DFT results

HSEsol predicts that Y10CdAg in I4/mmm has a mean atomic volume of 30 Å³/atom.
r2SCAN predicts that NaGe6 in #63 has a mean atomic volume of 22 Å³/atom.
PBEsol predicts that Pt6S7O in #155 has a mean atomic volume of 18 Å³/atom.
LDA gives NaLiTeF6 in #149 a mean atomic volume of 12 Å³/atom.